Calculated properties

Within HISS, an O vacancy with added NH near the a-HfO2/a-In2O3 interface (distance from interface 1 into the amorphous HfO2: 2.0 Å) (remark: one site in one model; a metastable level in HSE06; the passivant doesn't stay bonded at the defect; the defect moves or rebonds away from this site; a nearby site is lower; a lower state of another sort isn't counted; includes a wider rearrangement of the stack; the same calculation in HSE06 missed its lab check) is found to have a (+6/+5) charge transition level above the a-In2O3 VBM of 2.13 eV.